Simulation summary

crystal & theory & remark & k$_{hop}$,2 per path, second-easiest direction (T = 25 °C) [s⁻¹] & k$_{hop}$,2 per path, second-easiest direction (T = 100 °C) [s⁻¹] & k$_{hop}$,2 per path, second-easiest direction (T = 250 °C) [s⁻¹] & k$_{hop}$,2 per path, second-easiest direction (T = 400 °C) [s⁻¹] \\
\hline
F adatom on W(211) & transition-state theory on RPBE with PBEsol's prefactor & the same calculation in r2SCAN+rVV10 missed its lab check on barriers & 9e-13 & 9.4e-08 & 0.050 & 75 \\